r2SCAN predicts that W3Pt [Pm-3n] has a heat of formation of 0.0 eV/atom.
PBEsol gives a neutral Zr vacancy in ZrTaSi [P4/nmm] (24-atom host supercell, chemical potentials taken from the elemental phases) an E_f of 5.0 eV.
r2SCAN predicts that the NaAgF2 (100) surface [C2/m] (13.6 Å thick film) has a valence band maximum below the vacuum level of 6.0 eV.
vdW-DF3-opt1 gives the Ti4GaGeN2 (11-20) surface [P-6m2] (6.0 Å thick film) (remark: doubtful: it includes the strain energy of another functional's geometry) a specific surface energy of 2.3 J/m^2.
rVV10 predicts that Bi2PoSe2 [R3m] (remark: doubtful: the gap is so narrow that the bands may be inverted) has an effective mass of electrons of 0.33 m_0.
r2SCAN predicts that an As substitutional on P in ordered GaP0.5Sb0.5 [I-42d] (site fraction 1/10) has a calculated max. energy gap near EF of 1.168 eV and a calculated energy gap between occupied and unoccupied states of 1.168 eV.
PBEsol gives SrPd2As3P [Imm2] an incompressibility of 84 GPa.
PET-OMat-S (machine-learned potential) predicts that In3Te2SeS [P-1] has a polycrystalline shear modulus in the Voigt-Reuss-Hill approximation of 18.06 GPa, an isotropic Young's modulus in the Voigt–Reuss–Hill (VRH) scheme of 45.63 GPa, a maximum zone-centre vibrational frequency of the computational cell of 207.1 cm⁻¹, a Poisson's ratio νH in the Hill approximation of 0.264, a speed of sound (longitudinal, polycrystalline) of 3.081 km/s and a speed of sound (shear waves, polycrystal) of 1.746 km/s.